DFT results

r²SCAN predicts that cubic Laves phase LaPt<sub>2</sub> has a formation energy per atom of -1.2 eV per atom.
r²SCAN gives Al<sub>2</sub>CePt<sub>5</sub> in I4/mmm a formation energy per atom of -1.1 eV per atom.
r²SCAN+U gives FeKO<sub>8</sub>Se<sub>2</sub> in C2/m a formation energy per atom of -1.2 eV per atom.
r²SCANh predicts that NaGaTe2 in I4/mcm has a formation energy per atom of -0.8 eV per atom.